Computed values

At the DFT (r2SCAN) level, the (213) tetragonal CaIn$_{2}$Zn$_{2}$ surface [I4/mmm] shows an E$_{surf}$ of 0.81 J/m².
At the G0W0@HSE06 with spin-orbit coupling level, cubic B$_{6}$Ra [Pm$\bar{3}$m] shows an E$_{inv}$ (G0W0, negative for inverted bands) of 1.07 eV and an energy margin of the topological classification (G0W0) of 1.07 eV.
At the DFT (r2SCAN) level, trigonal N$_{4}$W$_{2}$Zr [P$\bar{3}$1m] shows a net spin moment of 0.00 μB per atom.
At the r2SCAN+rVV10 level, the (0001) surface of ZrBr2 [P63/mmc] shows an E$_{surf}$ of 0.15 J/m².